[DFT (PBEsol)] orthorhombic Ir2Ni in Pnma: computed band gap = 0.0 eV
[r²SCAN+rVV10] monoclinic HfZrNb2Se6Te2 in Pm: crystal density = 6.618 g cm⁻³, average distance from each atom to its closest neighbor = 2.658 Å, a-axis length = 6.359 Å, unit cell dimension b = 3.664 Å, c-axis length = 12.76 Å, conventional-cell β = 90.10 deg
[r²SCAN+rVV10] FeZn2 in Cmcm, (001) surface, 6.3 Å film: vacuum work function = 4.7 eV
[DFT (PBEsol)] Hf2NbCN2 in I4mm: density of states within about 0.4 eV of the Fermi energy = 0.309 states/eV per atom
[hybrid DFT (HSE06)] orthorhombic Y3SbO7 in Cmcm, As incorporated on the Sb sublattice (AsSb), site fraction 1/4: a-axis length = 7.374 Å, unit cell dimension b = 10.41 Å, c-axis length = 7.396 Å, avg. dopant–NN distance (6 neighbors) = 1.845 Å, atomic volume change ΔΩ/Ω0 = -1.639 %
[DFT (r2SCAN)] (001)-oriented monoclinic Zr2Ni7 surface in C2/m, film 11.9 angstroms in thickness: surface energy = 2.4 J/m²
[hybrid DFT (HSE06)] RbAgHgSe2 in C2/m, (010) surface, 6.6 Å film: ionization energy = 4.8 eV
[DFT (r2SCAN)] cubic IrGe2 in Fm-3m: heat of formation = -0.2 eV per atom
[DFT (r2SCAN)] trigonal Sc3Rh2PdGa3 in P31m, neutral Pd on the Sc site (PdSc), periodic cell with 27 atoms: density of states within about 0.4 eV of the Fermi energy = 0.554 states/eV per atom
[hybrid DFT (HSE06)] (101)-oriented tetragonal Sc5MnCu4 surface in P4/mmm, film 12.5 angstroms in thickness: computed band gap = 0.0 eV
[rVV10] CoC4N2H8O4 in C2/m, sheet, 2 layers: electron affinity (EA) = 4.4 eV
[hybrid DFT (HSE06)] (10-10)-oriented rhombohedral YAgAl4Ge2 surface in R-3m, film 6.1 angstroms in thickness: density of states within about 0.2 eV of the Fermi energy = 0.324 states/eV per atom
[DFT (PBEsol)] orthorhombic Co2NiPd in Pmm2: average volume per atom = 12 Å3/atom
[DFT (r2SCAN)] monoclinic RbCdSbBr2Cl4 in C2: average distance between Cl and its 2 nearest neighbours = 2.653 Å, average distance between Br and its 2 nearest neighbours = 2.815 Å
[DFT (r2SCAN)] tetragonal NaTaN2 in I-42d, neutral vacancy on the Na sublattice (VNa), periodic cell with 32 atoms: average outward movement of the atoms coordinating the defect site = 0.094 Å, max. displacement of host atoms = 0.099 Å
[DFT (r2SCAN)] tetragonal Sr2Ir4InGe3 in P-4m2, neutral Ge on the Ir site (GeIr) (site 1 of 3), periodic cell with 30 atoms: average outward movement of the atoms coordinating the defect site = 0.073 Å, max. displacement of host atoms = 0.075 Å